Calculated properties

- half-Heusler SnAuSc (F-43m, no. 216): r2SCAN formation energy -0.85 eV per atom
- GaNiLa (P2_1/c, no. 14), (100)-oriented surface, no spin: r2SCAN surface energy 0.97 J/m²
- Al3FeSc4 (P4/mmm, no. 123): r²SCAN+DMFT at 600 K with a fixed double counting, paramagnetic paramagnet's gap by DMFT 0.0 eV, mass enhancement by DMFT 1.03, electronic heat capacity coefficient γ by DMFT, per formula unit 6.9 mJ/(mol K²), largest instantaneous local moment along one axis by DMFT 1.58 μB, paramagnet's largest lasting local moment along one axis by DMFT 0.06 μB
- Rh2MnSc (P4/mmm, no. 123): r2SCAN largest atomic moment 3.97 μB, magnetisation 0.86 T, size of the spin polarisation at Fermi level 17 %, lead of parallel spins over the best other order 46 meV per magnetic atom